Simulation summary

Within DD-PBE0 on HSE06 geometries, a Cr interstitial defect in diamond cubic Si in Fd-3m (charge +1, spin 5/2, about Td symmetry, nucleus: Si with 4 Si at 2.33 to 2.35 Å, 4.8 Å from the atom with the most spin, mean of 4 alike) is found to have a net spin on the atom (in its Voronoi cell) of 0.015 electrons.
A W interstitial defect in 4H-SiC (4H polytype, charge +3, spin 1/2, about Cs symmetry, nucleus: W with 6 C at 1.98 to 2.48 Å and 5 Si at 2.25 to 2.50 Å, part of the defect and with the most spin) was studied in hybrid DFT (HSE06), where its net spin on the atom (in its Voronoi cell) equals 0.421 electrons, its net s spin on the atom (in its PAW sphere) equals 0.025 electrons, its net p spin on the atom (in its PAW sphere) equals 0.001 electrons, its net d spin on the atom (in its PAW sphere) equals 0.408 electrons and its net f spin on the atom (in its PAW sphere) equals 0.002 electrons.
Within hybrid DFT (HSE06), a hafnium–oxygen divacancy in polar orthorhombic HfO2 in Pca2_1 (charge -3, spin 1/2, on the O site with 3 Hf at a mean 2.10 Å, about C1 symmetry, nucleus: Hf with 6 O at 2.02 to 2.24 Å, with the most spin) (remark: the electron may be partly the host's own) is found to have a net spin on the atom (in its Voronoi cell) of 0.328 electrons, a net s spin on the atom (in its PAW sphere) of 0.007 electrons, a net p spin on the atom (in its PAW sphere) of 0.007 electrons and a net d spin on the atom (in its PAW sphere) of 0.161 electrons.
Within r²SCAN on HSE06 geometries, an oxygen divacancy in HfSiO4 in I4_1/amd (charge -1, spin 1/2, about C1 symmetry, nucleus: Hf with 6 O at 2.13 to 2.58 Å, with the most spin) (remark: this charge is never the stable one) is found to have a net spin on the atom (in its Voronoi cell) of 0.315 electrons.
A Mg atom occupying a Si lattice site in alpha-quartz SiO2 (charge -1, spin 1/2, about C1 symmetry, nucleus: Si with 4 O at 1.56 to 1.64 Å, 3.65 Å from the atom with the most spin) was studied in hybrid DFT (HSE06) (remark: HSE06, which gave the structure, may spread the hole too far), where its net spin on the atom (in its Voronoi cell) equals 0.000 electrons.